Computed values

formula; space group; theory; E_f [eV per atom]
TaRu2; P-6m2; DFT-PBEsol; 0.1